[GGA-PBEsol] LiSrCuCl6 (#149): volume = 23 Å³/atom